Computed values

PBEsol gives Ca3Au8 in Im-3m (at 1.5 GPa) a density of states within about 0.4 eV of the Fermi level of 0.411 states/eV per atom. PW91 predicts that tetragonal platinum(II) sulfide ((001) in-plane biaxial strain of +2%) has an energy relative to the unstrained cell of 7.008 meV/atom and a mean in-plane stress, positive in tension of 3.003 GPa. r2SCAN gives a 2D sheet of In5GaSe6 (remark: doubtful) a hole mass (harmonic mean over directions) of 3.619 m_e. PBEsol predicts that WMoO5 in I4mm has a volume of 17.6 Å³ per atom.